ordered Cd2P3I0.5Cl0.5 (No. 5), -1.6% biaxial strain in the (010) plane | GLLB-SC | computed Eg 2.00 eV
ordered HgS0.5Te0.5 (No. 160) | PET-OMAD-S (machine-learned potential) | atomic volume 29.9 Å³/atom
BN (No. 42) | LDA (remark: doubtful: it includes the strain energy of another functional's geometry) | ΔHf -1.54 eV atom⁻¹ [experiment: BN (phase not stated): formation enthalpy -254.4 kJ/mol (298 K)]
CoI2, sheet, on the lattice of FeI2 | HSE06 (remark: doubtful: the run may have ended in a false, metastable or unconverged electronic or spin state) | computed Eg 0.00 eV
LiAlSe2 (R-3m) | optB88-vdW | ΔHf -1.10 eV atom⁻¹
chalcopyrite MgSiN2 (No. 122), -1.2% biaxial strain in the (001) plane | r2SCAN | total energy per atom referenced to zero strain 1.883 meV per atom | avg. in-plane stress (+ = tension) -2.315 GPa
Ba2CrGaO5 (No. 74) | PBE+U | maximum local spin moment 2.940 μB
Hf5N5O2 (No. 12), +1.6% biaxial strain in the (001) plane | PBE | a 10.57 Å | cell length b 3.118 Å | lattice constant c 9.029 Å | volumetric mass density 11.53 g cm⁻³ | avg. NN distance rNN 2.184 Å | minimum first-shell distance around Hf 2.113 Å
MgZn5O6 (No. 157), +2% biaxial strain in the (10-10) plane, other dimensions held | PBE0@PBE | computed lowest direct bandgap 3.442 eV
orthorhombic tridymite (SiO2) (No. 20), -0.75% uniaxial strain along [100] | PBE+D3(BJ) | total energy per atom referenced to zero strain 0.319 meV per atom | tension-positive uniaxial stress -0.427 GPa
InGa2AlO6 (R3) | GW (G0W0@PBE) | computed lowest direct bandgap 4.213 eV
WC (P63mc) | PBE | near-Fermi-level density of states (DOS, window half-width ≈ 0.2 eV) 0.249 states/eV per atom | average vF 3.371 10⁵ m/s | isotropic shear modulus μ (Hill approximation) 64.99 GPa | Young's modulus (Voigt–Reuss–Hill average) 180.2 GPa | C11 336.8 GPa | C12 180.1 GPa [experiment: WC (hexagonal, P-6m2): Young's modulus 700 GPa; WC (δ-WC, hexagonal, P-6m2): shear modulus 274 GPa]
Si5C (No. 119), +2% uniaxial strain along [001] | optB88-vdW | atomic volume 16.9 Å³/atom
alpha-Si3N4 | PBE+D3(BJ) (remark: doubtful: it includes the strain energy of another functional's geometry) | ΔHf -1.31 eV atom⁻¹ [experiment: formation enthalpy -1.227 eV/atom (α)]
ordered W0.75Mo0.25Se2 (No. 25), +1.5% biaxial strain in the (010) plane | vdW-DF (remark: doubtful) | conduction-band effective mass 0.76 m0
Zr2CSi (Pmmn) | LAK (remark: doubtful: it includes the strain energy of another functional's geometry) | ΔHf -0.66 eV atom⁻¹